DFT results

| compound | system | theory | remark | binding energy per atom relative to isolated adatoms (positive = bound) [eV] | detachment energy of one atom to an isolated adatom [eV] | formation energy per metal atom (reference: bulk metal) [eV] | cohesive energy per atom of the adsorbed cluster, including its bonding to the surface, vs. free atoms (positive = bound) [eV] |
|---|---|---|---|---|---|---|---|
| W_2 on clean Ti-terminated TiN(111) | lowest-energy geometry found, no chemical reaction with the support | PBEsol | the same calculation in r2SCAN+rVV10 missed its lab check; includes a change of the slab's own moment; the program warned about an electronic state; the slab's magnetism may be an artefact | 0.88 | 1.75 | 1.99 | 7.15 |